Within rev-vdW-DF2, an adsorbed Cu cluster of 3 atoms on alpha-cristobalite SiO2 (101) having 4.9 Si-CH3 terminations per nm² (unreacted with the surface) (remark: the same calculation in r2SCAN+rVV10 missed its lab check; the flat form isn't level) is found to have an energy of the heaped or upright form less the flat-lying form of -0.28 eV. Within r²SCAN+rVV10, a 3-atom Pt cluster on TiN(111) terminated by a complete O layer at the positions of the next N layer (unreacted with the surface) (remark: this method missed its lab check; a much lower form may have been missed; rests on an intact structure that is metastable against reacting with the surface; an idealized termination) is found to have an energy of the heaped or upright form less the flat-lying form of -1.73 eV. Bi cluster with 5 atoms on H-covered Si(111), at one H per top Si atom (unreacted with the surface) was studied in rev-vdW-DF2 (remark: the same calculation in r2SCAN+rVV10 missed its lab check), where its energy of the heaped or upright form less the flat-lying form equals -0.94 eV.